First-principles data

B2 MgSc (space group Pm-3m, no. 221) by r2SCAN -> V/N 23.3 Å3/atom